formula; system; functional; remark; Si 2p core-electron binding energy (CEBE) from the Fermi level, with one-line calibration to experiment [eV]
amorphous SiO2 between TiN(001) electrodes with 1.7 more O per nm²; "Si atom (bonded to 3 O at 1.62 to 1.68 Å and 1 Si at 2.46 Å; 1.4 Å from the defect's centre; 3.5 Å into the amorphous SiO2 from the electrode's outer plane) at an O vacancy (3.9 Å into the amorphous SiO2 from the electrode's outer plane) in a stack"; r²SCAN ΔSCF; "atoms' shifts narrowly missed their lab check; one small model of the interface; the oxide's binding energies are probably too high"; 102.50
a-HfO2 and a-SiO2 between two TiN(001) electrodes (+1.7 O/nm²); "Si atom (bonded to 3 O at 1.61 to 1.67 Å and 1 Si at 2.41 Å; 1.5 Å from the defect's centre; 4.2 Å into the amorphous SiO2 from the electrode's outer plane) at an O vacancy (4.1 Å into the amorphous SiO2 from the electrode's outer plane) in a stack"; LAK ΔSCF on r²SCAN geometries; "atoms' shifts narrowly missed their lab check; one small model of the interface; the stack has a lower, rebuilt form; the oxide's binding energies are probably too high"; 103.45